Computed values

According to r2SCAN, AgNaRbH3 [P2_1/m] has a distance to the next valence band of 0.30 eV.
According to r2SCAN, YSbO4 [P-1] has a distance to the next valence band of 0.08 eV.
According to r2SCAN, La2N2Te [C2/c] has a distance to the next valence band of 0.13 eV.
At the r2SCAN+rVV10 level, TlKBr2 [P4/mmm] shows a distance to the next valence band of 1.67 eV.
At the r2SCAN level, RuZrLiSb [F-43m] shows a distance to the next valence band of 0.00 eV.
At the r2SCAN level, ZnTlKF4 [I4mm] shows a distance to the next valence band of 0.69 eV.
At the r2SCAN level, ThH2Po [Pmmn] shows a distance to the next valence band of 0.41 eV.
According to r2SCAN, beryllium selenide [P4_2/mnm] has a distance to the next valence band of 0.00 eV.
At the r2SCAN level, Ca3AlP3 [Cmce] shows a distance to the next valence band of 0.00 eV.
According to r2SCAN+rVV10, Rb2CdThS4 [P2/m] has a distance to the next valence band of 0.32 eV.
According to r2SCAN+rVV10, GaTlK2Br4 [P2/m] has a distance to the next valence band of 0.04 eV.
At the r2SCAN+rVV10 level, ThLaN2I [P2_1/m] shows a distance to the next valence band of 0.16 eV.
At the r2SCAN+rVV10 level, C10H12Br4N2Pb [C2/m] shows a distance to the next valence band of 0.00 eV.
According to r2SCAN+rVV10, antimony arsenide [P2_13] has a distance to the next valence band of 0.77 eV.
According to r2SCAN, Sm3GaO6 [Cmc21] has a distance to the next valence band of 0.13 eV.
At the r2SCAN+rVV10 level, ZrZnBa2S5 [Cmc2_1] shows a distance to the next valence band of 0.00 eV.